Calculated properties

r²SCANh predicts that Be16TeSe7S8 [I-42m] has a ΔE_f of -1.05 eV/atom.

r²SCAN+U gives Bi2FeGaO6 [R3] a ρ of 8.58 g/cc.

Experiment gives Tm2S3 (cubic) a band gap of 2.43 eV. r2SCAN meta-GGA predicts that thulium(III) sulfide [P21/m] (remark: 4f levels left out) has a calculated band gap of 1.50 eV.

r2SCAN meta-GGA gives Rh2ZnSi [Fm-3m] a volume of 12.8 Å^3/atom.

r²SCAN+rVV10 predicts that Y5Ni2Bi [I4/mcm] has a shear modulus of elasticity of 23 GPa and a Young modulus of 62 GPa.

HSE06 hybrid DFT predicts that kesterite-type Ag2ZnGeS4 has a p-type Fermi surface complexity factor calculated with the HSE06 hybrid functional of 1.6, a HSE06 hole effective mass along the lightest direction of 0.93 m_e, a m_h* in the heaviest direction (HSE06) of 1.22 m_e, a smallest HSE06-calculated vertical energy distance from the hole band to the next band near the VB edge of 0.15 eV, an assured HSE06 complexity factor for holes of 1.5 and an assured hole DOS mass m_dh calculated with the HSE06 hybrid functional of 1.34 m_e.

r²SCAN+D4 gives TaRhTe4 [Pmn21] a volume of 26.9 Å^3/atom.

r2SCAN meta-GGA predicts that Sc5GeS5 [C2/m] has a r2SCAN full-QHA average linear CTE at room temperature of 11.9 ppm/K and a fraction of the positive contribution to thermal expansion canceled by modes with negative Grüneisen parameters at room temperature (r2SCAN) of 0.00 %.

r²SCAN+rVV10 predicts that PdTiTe2 [P21/c] has a shear modulus of elasticity of 15 GPa and a Young modulus of 38 GPa.

r2SCAN meta-GGA gives the (110) face of ScAg4 [I4/m] a work function of 4.21 eV.

optB86b-vdW predicts that the (10-3) face of hafnium tritelluride [P21/m] (remark: perhaps lowered by a distortion) has a surface energy of 0.34 J/m2.

r2SCAN meta-GGA gives KDyS2 [P63/mmc] a ρ of 4.27 g/cc and a decomposition energy (negative if stable) of -204 meV atom⁻¹.